Simulation summary

- the reaction CH3CH2OH* → CH3CHOH* + H* on Mo(110) precovered with 5.3 Br per nm², 1.12 nm² cell: harmonic transition-state theory on rev-vdW-DF2 (remark: this method missed its lab check on clean surfaces' barriers; the barrier may be too high, as the path starts above the reactants' lowest state; the layer rearranges into a higher form than its reference, and a lower one may exist; any barrier to entering the layer is left out) log10 of the reaction probability per collision from the gas (300 °C, if the layer doesn't block it) -5.1
- Rh(CH2CHCH2)3(ads) → Rh(CH2CHCH2)2(ads) + CH2CHCH2(ads) on O-covered Rh(111), initial O coverage 10.2 atoms nm⁻², 1.57 nm² surface supercell: harmonic transition-state theory on r²SCAN+rVV10//rev-vdW-DF2 (remark: the same calculation in rev-vdW-DF2 missed its lab check on clean surfaces' barriers; the path may rise further; any barrier to entering the layer is left out; only an estimate, as no saddle converged; the slab's lower magnetic state isn't used; may be too fast, as any rise to the separated fragments isn't counted) log10 of the reaction probability per collision from the gas (300 °C, if the layer doesn't block it) 0.0
- reaction Ru(PhEt)(chd)* → Ru(cyclo[CH2CHCHCHCHCH])(PhEt)* + H* on Ru(0001) precovered with 5.0 O per nm², 1.59 nm² cell, PhEt: ethylbenzene, chd: 1,3-cyclohexadiene: harmonic transition-state theory on optB88-vdW//rev-vdW-DF2 (remark: the same calculation in rev-vdW-DF2 missed its lab check on clean surfaces' barriers; any barrier to entering the layer is left out; may be too fast, as any rise to the separated fragments isn't counted) log10 of the reaction probability per collision from the gas (300 °C, if the layer doesn't block it) -0.6